Computed values

crystal & system & method & remark & lower limit of log10 of the uptake rate on H-covered Ru over that on SiO2 (150 °C) & lower limit of log10 of the uptake rate on H-covered Ru over that on SiO2 (250 °C) & upper limit of log10 of the uptake rate on H-covered Ru over that on SiO2 (150 °C) & upper limit of log10 of the uptake rate on H-covered Ru over that on SiO2 (250 °C) \\
\hline
Ru(0001), with a full layer of H in fcc hollows versus amorphous SiO2 with 4.1 OH per nm² & initial uptake of HfCl4 after the inhibitor (dimethylamino)trimethylsilane (100 Pa; a full layer wherever it stays), precursor at 10 Pa & transition-state theory on optB88-vdW//r2SCAN+rVV10 (no better than guessing on published processes) & r2SCAN+rVV10 missed its lab check on sticking probabilities; first steps on ideal surfaces, not a film's selectivity; one patch of a glass that a learned potential made; the limits are for a further step that takes 1 s or no time; the slab has a lower form; this approach missed its lab check on selectivity; uptake on SiO2 may be too high & -5.2 & -6.5 & -0.1 & 0.1 \\